First-principles data

clean (100) surface of silicon with p(2×2) ordering of buckled dimers, C atom (bonded to 3 H and F) of intact adsorbed CH3F, at a coverage of 0.85/nm² | r2SCAN ΔSCF on r2SCAN+rVV10 geometries (remark: not checked against measurements; less sure, as electrons probably drifted into a level that the hole pulls down) | C 1s core-electron binding energy shift (ΔCEBE) relative to C attached to 3 H and F in an isolated CH3F molecule -1.22 eV | final-state (screening) part of the C 1s shift (relative to C bonded to 3 H and F in gaseous CH3F) -2.87 eV
low-density non-crystalline InGaZnO4 (mass density 4.75 g/cm³), O atom (bonded to 1 In, 1 Ga and 1 Zn at 1.80 to 2.10 Å), undefected host, quenched structure no. 6 | r²SCAN (remark: such values missed their lab check; a learned potential made the glass) | electric quadrupole coupling constant C_Q of the O-17 nucleus -4.30 MHz | quadrupolar asymmetry 0.71
a-In–Ga–Zn–O with cation ratio In:Ga:Zn = 4:2:3, O atom (neighbours Ga at 1.83 Å (which has 4 O), Ga at 1.97 Å (5 O), In at 2.15 Å (6 O)), sample 1, generated by quenching, no defect introduced, smeared by 1 eV, energy axis anchored to the peak position measured for ZnO | LAK with a full core hole on r2SCAN geometries (remark: such values missed their lab check; a learned potential made the glass) | X-ray absorption onset E_onset at the O K edge (0.25 Mb criterion) 532.35 eV | center of mass of the O K-edge XAS spectrum between 528 and 548 eV 538.62 eV | X-ray absorption peak energy Ep (O K edge, 1st of 2 peaks) 534.4 eV | energy of the 2nd of 2 maxima in the oxygen K-edge X-ray absorption spectrum 538.4 eV
Ba-alloyed SrTiO3 perovskite with 1 Ba on the Sr sublattice per 4 formula units, (001) film at -2% biaxial strain, space group Cmm2, pseudocubic axes a ≤ b | LDA (remark: the same calculation in PBEsol on the r2SCAN+rVV10 structure missed its lab check; for one orientation of the dopants) | ε∞,aa 6.36 | optical dielectric constant along the b axis 6.31 | high-frequency relative permittivity parallel to the c axis 5.81
short-circuited thin-film capacitor of (001)-oriented P4mm KNbO3 contacted by the RuO2 planes of two SrRuO3(001) electrodes, 17 cation planes thick, ending in KO, cubic perovskite SrRuO3 strained to fit the film, abrupt single-domain model, planes counted from the interface that the polarization points away from | r2SCAN+rVV10 (remark: not checked against measurements) | out-of-plane component of the cation–anion relative polar displacement for cation layer 1 0.02 angstrom | out-of-plane component of the cation–anion relative polar displacement for cation layer 2 0.10 angstrom | out-of-plane component of the cation–anion relative polar displacement for cation layer 3 0.07 angstrom | out-of-plane component of the cation–anion relative polar displacement for cation layer 4 0.11 angstrom | out-of-plane component of the cation–anion relative polar displacement for cation layer 5 0.06 angstrom | out-of-plane component of the cation–anion relative polar displacement for cation layer 6 0.11 angstrom
amorphous SiO2 with 4.1 OH/nm², band of the bend of OH bonded to Si (mixed with the Si-O stretch of OH bonded to Si; motion of the slab's own bonds; the 4th highest in wavenumber of 4 such; 3 modes per cell), 1.5 nm² surface cell | GGA-PBEsol (remark: not checked against measurements; one small patch, and a learned potential made the glass; less sure, as it couples to atoms that were held; rough, from few k-points) | integrated IR absorption intensity per cell, summed over both in-plane polarisations 750 km/mol
β-Si3N4(0001) with 6.0 F and 6.0 NH per nm², O atom (in C4H12HfO4; bonded to C and Hf; one of 2 alike) of reacted Hf(OMe)4 (turned into C4H12FHfO4 (with F from the slab, on Si)), coverage 0.67 per nm² | HSE06 ΔSCF on r2SCAN+rVV10 geometries (remark: not checked against measurements; other products may be lower) | O 1s core-level shift with respect to O bound to C and Hf in gaseous hafnium tetramethoxide -0.71 eV
crystalline germanium (Fd-3m) with 3.4×10²⁰ cm⁻³ of carbon impurities occupying 0.781% of the lattice sites, periodic dopants in charge state q = 0, undoped lattice parameters from r2SCAN | r²SCAN | average linear lattice expansion if the cell were free to relax -0.288 % | dopant-induced linear strain normalized to dopant density -8.42 Å³
w-GaN:Gd with Gd at 8.33% of cation sites, (0001) film, equibiaxial strain -1%, one SQS realization, cell contents Ga44Gd4N48 | r²SCAN (remark: not checked against measurements) | static dielectric constant perpendicular to c at fixed strain 10.03 | static dielectric constant along c at fixed strain 11.50
MoO2Br2* → MoO2Br* + Br* on Mo(110) precovered with 10.7 Si/nm², supercell area of 1.12 nm² | rev-vdW-DF2 (remark: this method missed its lab check on clean surfaces' barriers; an adsorbed state may be short-lived; no saddle, as the path falls straight to the products; the top lies below the separated reactants or products) | peak energy of the proposed reaction pathway with respect to the adsorbed reactant -0.03 eV
bare ruthenium(0001), (1,3-cyclohexadiene)(p-cymene)ruthenium adsorbed on a full inhibitor layer of bis(dimethylamino)dimethylsilane (bound by SiMe2(NMe2)2 → SiC6H17N2* + ½ H2; 1.9 per nm²), less one molecule per cell,, surface cell area 1.57 nm² | rev-vdW-DF2//r2SCAN+rVV10 (remark: not checked against measurements; it binds more strongly between the inhibitors) | molecular E_ads, negative for exothermic adsorption -1.21 eV
a-InGaO (In:Ga = 3:1), In atom (bonded to 5 O at 2.07 to 2.27 Å), undefected host, quenched structure no. 2 | HSE06 on r2SCAN geometries (remark: such values missed their lab check, which had only other elements; a learned potential made the glass) | ¹¹⁵In NMR quadrupolar coupling parameter C_Q -174 MHz